Computed values

| crystal | symmetry | case | functional | result |
|---|---|---|---|---|
| BaIn2Se4 | Fddd | - | r2SCAN+rVV10 | V/N 31.2 Å³/atom |
| MgSO3 | R-3 | - | DFT-r2SCAN | nearest-neighbour bond length d(S–O) 1.54 angstrom; nearest-neighbour bond length d(Mg–O) 2.07 angstrom |
| Ce2CoGe (cerium cobalt germanide) | P2_1/m | - | DFT-r2SCAN | mean net atomic charge of Ce from Bader analysis 0.99 e; mean net atomic charge of Co from Bader analysis -0.76 e; mean net atomic charge of Ge from Bader analysis -1.21 e |
| CaY4Se5 (calcium yttrium selenide) | I4/m | - | DFT-r2SCAN | shear modulus G 40.4 GPa; tensile modulus 103 GPa; Poisson coefficient 0.28; ρ 5.44 g/cm3; B 77.7 GPa; universal anisotropy factor A_U 2.2 |
| La2YPd4Sn3 intermetallic | P-4m2 | - | DFT-r2SCAN | absorption cross section per particle volume (C_abs/V) for a small sphere immersed in water, 400 to 700 nm 20 μm²/μm³; absorption cross section per particle volume (C_abs/V) for a small sphere immersed in water, 700 to 1350 nm 7.1 μm²/μm³ |
| SrNi2AsP | I4mm | - | DFT-r2SCAN | mean net atomic charge of Sr from Bader analysis 1.42 e; mean net atomic charge of Ni from Bader analysis 0.05 e; mean net atomic charge of As from Bader analysis -0.72 e; mean net atomic charge of P from Bader analysis -0.79 e |
| Ba2LaUO6 (barium lanthanum uranium oxide) | R-3 | - | r2SCAN+U | DOS effective mass m_d* of the conduction band 6.2 m_0; effective density of states for electrons at T = 300 K 3.9e+20 cm^-3; ΔE to next CB (same spin) 0.00 eV; density-of-states mass m_d* for holes 36 m_0; effective density of states at the valence band edge at 300 K 5.4e+21 cm^-3; energy offset ΔE to the next same-spin valence band 1.27 eV |
| BaIr2GaGe (barium iridium gallium germanide) | P4/nmm | - | DFT-r2SCAN | Ga 4p orbital occupancy per atom 2.0; Ga 4p-band center vs. E_F (occupied states) -3.83 eV; Ge 4s orbital occupancy per atom 1.5; Ge 4s-band center vs. E_F (occupied states) -9.26 eV; Ge 4p orbital occupancy per atom 3.0; Ge 4p-band center vs. E_F (occupied states) -3.84 eV |
| Ca2InSbP | P2_1/m | 121Sb Mössbauer parameters | r2SCAN+rVV10 | δ_IS (Sb, rel. to InSb) -0.82 mm/s; nuclear quadrupole coupling constant of antimony 13.08 mm/s; electric field gradient V_zz at Sb -29.8 ×10²¹ V/m²; antimony electric field gradient (EFG) asymmetry parameter 0.54 |
| NbS (niobium sulfide) | P-6m2 | - | DFT-r2SCAN | average Bader volume per Nb atom 13.9 Å³; average Bader volume per S atom 17.3 Å³ |
| NbIrB3 (niobium iridium boride) | Cmcm | - | DFT-r2SCAN | lightness (L*) 77; color coordinate a* 2; CIELAB b* -2; CIELAB chroma C* 3 |
| Hf3Te4 | C2/m | - | r2SCAN+rVV10 | ΔE_f -0.87 eV atom⁻¹ |